DFT results

We ran DFT-r2SCAN on an In5S7(1 0 1) slab (C2/m, monoclinic) (terminated by S over S and S) and found that its surface energy is 0.21 J/m2.